First-principles data

When Li5Ho3(CN2)7 (space group C2/m) is calculated with r²SCAN+rVV10, the mean atomic volume is 13 A^3/atom.
When RhTeI (space group P63mc) is calculated with r²SCAN+rVV10, the mean atomic volume is 28 A^3/atom.
When GdHO (space group F-43m) is calculated with GGA-PBE, the mean atomic volume is 13 A^3/atom.
We ran r²SCAN on CoBC4N4 (space group C2/c) and found that its mean atomic volume is 13 A^3/atom.